| Crystal | Symmetry | Functional | Result |
|---|---|---|---|
| RbNaSiF<sub>6</sub> | P312 | HSE06 hybrid DFT | computed E<sub>g</sub> (direct) 9.05 eV; computed band gap with SOC 9.01 eV |
| Ca3Rh4Sn4 | I-43m | r2SCAN meta-GGA | reflectance dip wavelength 400 nm; R at the reflectance dip 37 % |
| SrMg<sub>6</sub>Ag<sub>6</sub> | Immm | r2SCAN meta-GGA | ρλ along the worst axis 16.2 ×10⁻¹⁶ Ω m² |
| NdZnTl | P6<sub>3</sub>/mmc | r2SCAN meta-GGA | ε<sub>2</sub> at 3 eV excluding the intraband (Drude) term 14; ε<sub>2</sub> at 5 eV excluding the intraband (Drude) term 8.6 |
| TiCuZn<sub>6</sub> | P4/mmm | r2SCAN meta-GGA | enthalpy of formation -0.1 eV/atom |
| La<sub>4</sub>GeSi | C2/c | r2SCAN meta-GGA | atomic volume 30 Å³ per atom |
| Ba<sub>3</sub>Ag<sub>2</sub>Zn<sub>3</sub> | Cmcm | r2SCAN meta-GGA | EFG tensor eigenvalue V<sub>zz</sub> for Ag 9.84 ×10²¹ V/m²; silver electric field gradient (EFG) asymmetry parameter 0.24 |
| Co<sub>2</sub>HfNb<sub>4</sub>Se<sub>12</sub> | C2/m | r2SCAN+rVV10 | magnetic moment per atom 0.0 μB/atom |
| CoTeS | P3m1 | r2SCAN+rVV10 | stiffness coefficient c<sub>11</sub> 141 GPa; stiffness coefficient c<sub>12</sub> 57.6 GPa; stiffness coefficient c<sub>13</sub> 41.2 GPa; stiffness coefficient c<sub>33</sub> 46.9 GPa; stiffness coefficient c<sub>44</sub> 15.9 GPa; stiffness coefficient c<sub>14</sub> -10.1 GPa |
| NaSbPo2 | C2/c | r2SCAN+rVV10 | magnitude of e²qQ/h at the Sb site 146 MHz; highest Sb NQR frequency 39.8 MHz; EFG tensor eigenvalue V<sub>zz</sub> for Po 104 ×10²¹ V/m²; polonium electric field gradient (EFG) asymmetry parameter 0.87 |
| La2Ag3In5 | Cmc21 | r2SCAN meta-GGA | Drude plasma frequency 2.98 eV; root-mean-square Fermi velocity 4.49 ×10⁵ m/s; bulk resistivity × electron mean free path 26.7 ×10⁻¹⁶ Ω m²; ħω_p,min 1.87 eV; maximum plasma energy ħω_p 3.69 eV; electrical resistivity times electron mean free path (ρ·λ) for transport along the best axis 18.1 ×10⁻¹⁶ Ω m² |
| Hf<sub>4</sub>Bi<sub>3</sub>S | Pmmn | r2SCAN+rVV10 | Hf–S nearest-neighbor distance 2.57 angstrom; Hf–Bi nearest-neighbor distance 2.89 angstrom |